Relaxed structures from a DFT study of an O vacancy near the interface of orthorhombic Hf0.5Zr0.5O2(100) on amorphous SiO2

They can include metastable forms and reference structures, such as a clean host or a free molecule. Learned potentials proposed many of the starting structures, and made any amorphous part.

A reaction's end (H2Hf25O173Si37Zr25, charge +2), relaxed in HSE06:
262
Lattice="11.3069 0 0 0.0483 11.343 0 0 0 25.8547" pbc="T T T"
O 9.687 7.995 0.023
O 11.202 10.273 0.055
O 6.75 1.077 0.182
O 2.878 6.012 0.173
O 4.963 7.655 0.224
O 9.315 1.899 0.291
O 0.332 6.78 0.332
O 7.272 8.85 0.271
O 4.907 4.144 0.43
O 2.459 10.927 0.371
Zr 2.435 1.838 0.937
Zr 9.122 4.126 0.945
Hf 1.088 4.965 0.907
Hf 3.568 9.286 1.009
Zr 11.295 8.604 1.187
Zr 4.652 5.861 1.288
Zr 6.841 10.7 1.27
Hf 10.475 0.615 1.428
Hf 5.93 2.789 1.367
Hf 8.236 7.408 1.415
O 4.254 1.627 1.8
O 10.919 3.725 1.849
O 8.8 10.754 1.765
O 6.579 6.24 1.925
O 1.866 8.478 1.888
O 7.702 3.348 2.445
O 2.034 3.425 2.444
O 5.342 10.115 2.42
O 0.939 1.111 2.465
O 8.893 5.625 2.605
O 4.179 7.938 2.645
O 9.92 7.947 2.571
O 3.249 5.612 2.692
O 11.048 10.245 2.688
O 6.495 1.04 2.754
O 5.314 4.042 3.031
O 0.726 6.168 2.95
O 7.505 8.701 2.986
O 9.806 1.639 3.112
O 3.028 10.77 3.056
Zr 4.605 0.524 3.607
Zr 0.275 2.858 3.601
Zr 7.069 5.121 3.649
Zr 2.424 7.362 3.572
Zr 9.284 9.726 3.704
Hf 7.964 1.825 4.016
Hf 3.439 4.074 4.002
Hf 10.329 6.316 4.005
Hf 5.662 8.619 3.953
Hf 1.266 10.904 3.977
O 3.529 2.005 4.489
O 10.357 4.263 4.526
O 1.264 8.811 4.512
O 8.12 11.117 4.548
O 5.866 6.557 4.576
O 0.536 1.302 5.037
O 5.091 10.358 5.043
O 7.319 3.572 5.07
O 2.767 5.845 5.138
O 9.593 8.121 5.068
O 1.697 3.576 5.24
O 8.469 5.849 5.238
O 3.929 8.117 5.227
O 10.735 10.395 5.272
O 6.212 1.308 5.354
O 4.715 4.302 5.714
O 0.193 6.546 5.729
O 6.974 8.83 5.688
O 2.494 11.104 5.732
O 9.2 2.044 5.758
Zr 4.496 6.372 6.183
Zr 2.315 1.822 6.283
Zr 9.144 4.086 6.259
Zr 0.117 8.651 6.258
Zr 6.881 10.904 6.282
Hf 10.39 0.641 6.608
Hf 8.205 7.484 6.555
Hf 3.67 9.711 6.605
Hf 5.862 2.89 6.654
Hf 1.366 5.148 6.672
H 6.431 6.238 7.124
O 1.976 8.568 7.136
O 4.14 1.794 7.216
O 10.946 4.026 7.194
O 8.693 10.854 7.191
O 0.842 1.154 7.604
O 9.925 7.971 7.637
O 7.651 3.454 7.716
O 3.168 5.679 7.708
O 5.424 10.268 7.679
O 8.719 5.74 7.817
O 4.371 7.93 7.833
O 11.061 10.229 7.822
O 1.992 3.419 7.95
O 6.528 1.196 7.997
O 7.531 8.56 8.299
O 9.795 1.765 8.425
O 5.281 4.033 8.411
O 0.775 6.297 8.353
O 3.095 10.831 8.381
H 5.079 6.594 8.792
Zr 7.078 5.073 8.938
Zr 2.501 7.466 8.876
Zr 9.251 9.742 8.881
Zr 4.751 0.692 8.973
Zr 0.192 2.893 8.961
Hf 10.225 6.426 9.18
Hf 1.237 10.845 9.153
Hf 5.732 8.85 9.288
Hf 7.974 1.878 9.368
Hf 3.431 4.053 9.362
O 5.695 6.572 9.541
O 1.22 8.785 9.644
O 10.301 4.368 9.818
O 3.563 2.008 10.021
O 8.311 11.271 9.973
O 0.659 1.236 10.114
O 9.624 8.159 10.218
O 2.739 5.852 10.261
O 5.171 10.533 10.275
O 7.348 3.686 10.401
O 8.408 5.972 10.388
O 10.73 10.387 10.363
O 3.966 8.202 10.476
O 1.619 3.567 10.634
O 6.224 1.475 10.661
O 7.046 8.995 10.893
O 4.694 4.359 11.046
O 11.311 6.555 11.012
O 2.264 10.861 11.12
O 9.192 2.214 11.156
Zr 2.183 1.562 11.538
Zr 9.069 4.277 11.518
Zr 4.379 6.428 11.5
Zr 0.152 8.675 11.453
Hf 10.019 0.413 11.689
Zr 6.753 10.994 11.726
Hf 8.251 7.586 11.812
Hf 1.223 5.276 11.876
O 6.348 6.49 12.049
Hf 5.888 3.053 12.14
O 1.876 8.226 12.224
Hf 3.352 9.556 12.353
O 10.873 3.994 12.526
O 0.288 1.489 12.613
O 8.475 11.144 12.601
O 3.003 5.814 12.867
O 9.899 8.197 12.864
O 10.986 10.321 12.942
O 3.471 0.949 12.968
O 8.753 5.833 12.961
O 5.192 10.399 13.109
O 6.079 1.281 13.162
O 7.44 3.846 13.203
O 4.596 7.79 13.173
O 1.889 3.277 13.286
Si 0.28 2.868 13.437
Si 6.103 7.307 13.512
O 7.292 8.343 13.473
O 4.501 3.411 13.564
Si 4.796 0.507 13.815
O 0.798 5.859 13.785
Si 10.339 9.276 14.027
Si 7.795 5.192 14.132
O 2.685 9.858 14.181
Si 3.152 3.497 14.414
Si 2.264 6.119 14.366
O 6.457 6.065 14.523
O 0.314 8.694 14.793
O 11.008 2.663 14.872
O 9.207 9.594 15.126
O 2.879 4.876 15.197
O 2.54 7.444 15.208
Si 1.865 8.923 15.204
O 4.75 0.66 15.429
O 2.853 2.326 15.482
O 8.652 5.022 15.471
O 0.341 0.286 15.989
Si 11.033 1.755 16.216
Si 4.088 1.815 16.396
O 9.504 7.357 16.442
O 5.032 3.141 16.537
O 9.483 1.564 16.604
Si 9.201 8.944 16.635
Si 9.383 5.776 16.729
O 1.769 9.549 16.701
O 10.77 5 17.032
Si 0.535 10.493 17.163
O 0.517 2.634 17.311
O 7.468 3.056 17.314
O 7.778 9.149 17.423
O 10.445 9.675 17.387
Si 6.015 3.572 17.753
O 3.658 1.378 17.893
Si 8.67 2.158 17.866
Si 11.051 3.811 18.117
O 6.072 5.148 18.139
O 8.602 5.569 18.104
O 0.849 11.321 18.514
O 8.066 0.931 18.703
O 9.706 3.094 18.695
Si 7.067 8.913 18.896
O 5.535 2.743 19.048
Si 7.306 5.805 19.002
O 5.456 9.067 19.189
O 0.626 4.337 19.332
O 7.286 7.375 19.284
Si 4.238 1.837 19.358
O 1.259 6.894 19.693
O 7.795 9.941 19.905
Si 8.442 0.047 19.996
Si 0.306 10.935 19.988
O 0.55 9.362 20.082
O 10.064 11.238 20.109
O 4.704 0.533 20.158
O 3.276 2.65 20.392
O 7.442 5.055 20.418
Si 1.139 5.429 20.37
O 3.08 8.709 20.409
Si 1.546 8.223 20.574
Si 4.682 8.79 20.609
O 2.606 5.082 20.912
O 0.99 0.421 21.146
O 5.059 4.357 21.216
O 7.976 0.856 21.288
Si 3.549 3.9 21.419
O 5.192 7.443 21.357
Si 4.684 0.154 21.734
Si 6.567 4.604 21.692
O 0.175 5.518 21.676
O 5.044 9.926 21.71
O 1.081 7.93 22.105
O 7.201 3.241 22.258
O 3.261 0.421 22.395
Si 7.23 1.649 22.436
Si 1.688 0.635 22.564
O 5.746 1.032 22.574
O 6.495 5.755 22.836
Si 0.452 6.62 22.831
Si 5.474 7.012 22.889
O 3.346 3.665 23.019
O 1.38 2.104 23.174
O 4.101 6.68 23.668
O 10.404 6.78 23.697
O 1.23 10.904 23.684
O 8.089 1.409 23.797
O 6.194 8.203 23.753
O 1.606 6.209 23.879
Si 2.499 2.84 24.118
Si 2.833 6.933 24.659
O 3.315 1.75 24.979
O 2.671 8.462 25.171
Si 5.906 8.675 25.245
Si 7.938 1.914 25.288
Si 10.188 6.453 25.276
Si 1.147 11.1 25.262
O 1.865 3.575 25.484
O 10.675 4.801 25.525
O 5.231 10.099 25.64
O 7.449 3.412 25.669
O 0.603 1.222 25.799
O 8.646 5.908 25.852

A reaction's end (H2Hf25O173Si37Zr25, charge +2), relaxed in HSE06:
262
Lattice="11.3069 0 0 0.0483 11.343 0 0 0 25.8547" pbc="T T T"
O 8.618 5.919 0.011
O 9.656 8.008 0.012
O 11.172 10.298 0.042
O 6.727 1.091 0.189
O 2.853 6.031 0.182
O 4.951 7.66 0.2
O 9.291 1.921 0.301
O 0.3 6.792 0.327
O 7.253 8.863 0.272
O 4.889 4.161 0.449
O 2.434 10.94 0.364
Zr 2.416 1.854 0.942
Hf 1.056 4.973 0.896
Zr 9.093 4.138 0.959
Hf 3.551 9.298 0.978
Zr 11.26 8.626 1.168
Zr 4.628 5.886 1.289
Zr 6.821 10.711 1.274
Hf 10.457 0.639 1.429
Hf 5.909 2.799 1.381
Hf 8.214 7.424 1.425
O 4.232 1.641 1.81
O 8.783 10.772 1.762
O 10.89 3.744 1.857
O 1.839 8.498 1.857
O 6.54 6.28 1.969
O 2.008 3.445 2.445
O 5.324 10.128 2.42
O 0.916 1.134 2.47
O 7.676 3.368 2.464
O 8.854 5.644 2.624
O 4.167 7.949 2.604
O 9.898 7.964 2.561
O 3.249 5.628 2.711
O 11.032 10.265 2.674
O 6.477 1.054 2.76
O 0.699 6.176 2.934
O 7.488 8.728 2.983
O 9.78 1.654 3.121
O 5.294 4.041 3.054
O 3.007 10.784 3.055
Zr 2.398 7.397 3.525
Zr 4.588 0.529 3.613
Zr 0.241 2.876 3.617
Zr 7.026 5.139 3.67
Zr 9.271 9.759 3.692
Hf 7.937 1.841 4.033
Hf 3.408 4.068 4.002
Hf 10.318 6.317 3.998
Hf 5.643 8.621 3.951
Hf 1.246 10.924 3.975
O 3.507 2.01 4.493
O 10.321 4.28 4.547
O 1.228 8.819 4.484
O 8.109 11.138 4.547
O 5.823 6.564 4.647
O 0.509 1.318 5.042
O 9.609 8.151 5.046
O 5.085 10.353 5.04
O 7.278 3.595 5.099
O 2.658 5.864 5.112
O 3.849 8.149 5.149
O 1.667 3.575 5.248
O 8.421 5.88 5.276
O 10.726 10.414 5.264
O 6.192 1.312 5.359
O 4.666 4.325 5.728
O 0.138 6.556 5.738
O 6.98 8.831 5.67
O 2.466 11.108 5.728
O 9.167 2.064 5.777
Zr 4.295 6.397 6.141
Zr 2.297 1.822 6.295
Zr 9.072 4.098 6.304
Zr 0.133 8.673 6.251
Zr 6.867 10.906 6.292
Hf 8.298 7.561 6.529
Hf 10.369 0.647 6.611
Hf 3.662 9.718 6.601
Hf 5.832 2.89 6.677
Hf 1.276 5.141 6.684
H 6.398 6.105 6.883
O 1.97 8.55 7.117
O 4.12 1.793 7.227
O 10.868 4.056 7.233
O 8.691 10.831 7.174
H 6.144 6.555 7.454
O 0.823 1.154 7.609
O 9.965 7.973 7.636
O 3.085 5.666 7.67
O 4.349 7.929 7.738
O 5.415 10.252 7.666
O 7.619 3.463 7.764
O 11.054 10.236 7.819
O 1.943 3.411 7.949
O 8.55 5.82 7.858
O 6.518 1.185 7.992
O 7.538 8.566 8.252
O 9.776 1.746 8.43
O 5.253 4.042 8.392
O 0.743 6.286 8.368
O 3.081 10.819 8.364
Zr 2.519 7.438 8.865
Zr 9.246 9.738 8.889
Zr 4.757 0.637 8.989
Zr 0.171 2.87 8.987
Zr 6.979 5.075 9.121
Hf 10.189 6.388 9.187
Hf 1.233 10.83 9.156
Hf 3.416 4.022 9.341
Hf 5.738 8.731 9.264
Hf 7.964 1.869 9.379
O 5.79 6.611 9.532
O 1.233 8.774 9.63
O 10.285 4.338 9.832
O 8.29 11.251 9.944
O 3.552 1.983 9.998
O 0.635 1.212 10.132
O 2.752 5.815 10.231
O 9.611 8.131 10.203
O 5.167 10.46 10.264
O 3.936 8.169 10.432
O 10.726 10.363 10.366
O 7.343 3.646 10.489
O 8.452 5.922 10.469
O 1.621 3.542 10.635
O 6.206 1.432 10.652
O 7.056 8.953 10.884
O 4.74 4.329 10.998
O 11.317 6.536 10.999
O 2.288 10.855 11.109
O 9.205 2.186 11.168
Zr 4.46 6.403 11.406
Zr 0.155 8.642 11.436
Zr 2.199 1.548 11.536
Zr 9.091 4.25 11.582
Hf 10.05 0.396 11.704
Zr 6.756 10.945 11.704
Hf 8.259 7.56 11.832
Hf 1.26 5.274 11.858
O 6.389 6.414 12.09
Hf 5.912 3.026 12.162
O 1.873 8.214 12.214
Hf 3.375 9.514 12.312
O 10.907 3.987 12.538
O 0.316 1.479 12.635
O 8.488 11.099 12.567
O 3.057 5.814 12.811
O 9.914 8.181 12.862
O 11.006 10.305 12.946
O 3.509 0.994 12.955
O 8.778 5.817 13.021
O 4.624 7.779 13.097
O 5.187 10.393 13.095
O 6.115 1.257 13.167
O 7.459 3.826 13.244
O 1.92 3.284 13.284
Si 0.318 2.864 13.449
Si 6.107 7.272 13.516
O 7.287 8.321 13.477
O 4.537 3.426 13.564
Si 4.812 0.501 13.806
O 0.854 5.871 13.757
Si 10.363 9.254 14.026
O 2.699 9.867 14.135
Si 7.798 5.18 14.171
Si 2.329 6.136 14.313
Si 3.183 3.511 14.407
O 6.457 6.058 14.561
O 0.342 8.676 14.789
O 11.041 2.668 14.884
O 9.23 9.569 15.127
O 2.93 4.903 15.169
O 2.601 7.463 15.159
Si 1.897 8.928 15.17
O 4.756 0.66 15.422
O 2.876 2.349 15.481
O 8.644 5.005 15.518
O 0.362 0.282 15.986
Si 11.055 1.749 16.221
Si 4.106 1.821 16.391
O 5.059 3.139 16.54
O 9.524 7.341 16.462
O 9.502 1.558 16.607
Si 9.229 8.93 16.641
O 1.808 9.551 16.671
Si 9.399 5.762 16.757
O 10.786 4.981 17.046
Si 0.569 10.481 17.15
O 0.538 2.618 17.327
O 7.489 3.051 17.326
O 7.811 9.145 17.437
O 10.482 9.659 17.381
Si 6.036 3.568 17.762
O 3.668 1.385 17.886
Si 8.688 2.146 17.871
Si 11.068 3.793 18.13
O 8.636 5.563 18.145
O 6.099 5.143 18.154
O 0.888 11.297 18.508
O 8.071 0.922 18.703
O 9.724 3.073 18.709
Si 7.086 8.911 18.904
Si 7.328 5.802 19.023
O 5.546 2.737 19.054
O 5.473 9.061 19.189
O 0.639 4.32 19.346
O 7.304 7.374 19.297
Si 4.242 1.839 19.355
O 1.253 6.885 19.697
O 7.805 9.942 19.92
Si 8.457 0.046 19.998
Si 0.324 10.931 19.979
O 0.554 9.357 20.096
O 10.082 11.241 20.086
O 4.691 0.527 20.153
O 3.283 2.655 20.391
O 7.454 5.059 20.443
Si 1.138 5.423 20.379
O 3.084 8.692 20.4
Si 1.549 8.213 20.577
Si 4.687 8.78 20.602
O 2.606 5.086 20.927
O 1.003 0.425 21.135
O 5.064 4.361 21.216
O 8.008 0.861 21.295
Si 3.554 3.902 21.421
O 5.194 7.434 21.355
Si 4.681 0.147 21.727
Si 6.567 4.603 21.706
O 0.167 5.51 21.68
O 5.037 9.918 21.705
O 1.086 7.919 22.109
O 7.197 3.238 22.269
O 3.265 0.421 22.404
Si 7.236 1.644 22.435
Si 1.69 0.642 22.558
O 5.756 1.019 22.559
Si 0.44 6.614 22.834
O 6.485 5.75 22.854
Si 5.466 7.01 22.89
O 3.356 3.666 23.023
O 1.384 2.113 23.167
O 4.086 6.68 23.662
O 10.387 6.781 23.694
O 6.185 8.209 23.744
O 1.214 10.921 23.679
O 8.077 1.41 23.809
O 1.589 6.201 23.889
Si 2.496 2.849 24.118
Si 2.818 6.936 24.653
O 3.306 1.763 24.989
O 2.659 8.47 25.15
Si 5.896 8.686 25.234
Si 7.914 1.927 25.295
Si 10.158 6.463 25.274
Si 1.122 11.122 25.255
O 1.851 3.588 25.479
O 10.642 4.808 25.526
O 5.215 10.108 25.63
O 7.423 3.425 25.679
O 0.584 1.243 25.799
